Within DFT-LDA, cubic BeO (110) (space group F-43m) (10.8 Å thick film) is found to have an ionization potential (IP) of 7.52 eV.
Within r2SCAN meta-GGA, monoclinic ScSnF5 (space group C2/c) is found to have a computed widest band gap in the vicinity of the Fermi level of 4.249 eV and a computed E_LUMO − E_HOMO of 4.249 eV.
tetragonal Ba2Cu3BiO6 (101) (space group P4/mmm) (11.0 Å thick film) was studied in r2SCAN meta-GGA, where its surface energy σ equals 0.80 J m⁻².
Within DFT (PBEsol), a copper dopant on a rhodium site (Cu_Rh) in cubic RhPd7 (space group Fm-3m) (1/4 substitution) (remark: doubtful) is found to have a total spin magnetic moment of the cell of 3.837 μB and a largest local magnetic moment (spin contribution) of 0.317 μB.